Simulation summary

* (0001) surface of ruthenium with every fcc hollow occupied by one hydrogen atom, surface Ru atom (bonded to 3 H and 9 Ru, and to C of the adsorbate; level with the adsorbate-free surface's top heavy atom) beside intact adsorbed 3-hexyne, adsorption density 0.99 nm⁻²: PBEsol ΔSCF on r2SCAN+rVV10 geometries (remark: its lab check passed, but had no case like this; at best metastable, as a reacted form is lower; a bond of the surface opens) BE(Ru 3d5/2) relative to the Fermi edge with single-line experimental calibration 279.87 eV, XPS chemical shift of Ru 3d5/2 from the substrate component -0.12 eV